* NH* on Mo(110): rev-vdW-DF2 nearest-neighbour N_ads–Mo_surf distance 2.08 Å, internal N-H bond length of the adsorbate 1.03 Å
* NH on β-Mo2N(001) with both Mo and N atoms in the terminating layer: rev-vdW-DF2 nearest-neighbour N_ads–Mo_surf distance 2.23 Å, internal N-H bond length of the adsorbate 1.03 Å